First-principles data

* InGaZnO₄ (amorphous, quench rate = 270 K/ps), O atom (bonded to 2 In and 2 Zn; 3.03 Å from the defect) at interstitial H (charge -1; as a hydroxyl; nearest metals Ga at 2.5 Å, Ga at 2.6 Å, Zn at 2.6 Å, In at 2.7 Å and Ga at 2.8 Å): HSE06 on r2SCAN geometries (remark: such values missed their lab check; a learned potential made the glass; it may ionize in a larger cell; metals trap two of the electrons, and in HSE06 such forms are almost never as stable as charge +1; includes a lasting rearrangement of the glass) oxygen-17 quadrupolar coupling C_Q -2.51 MHz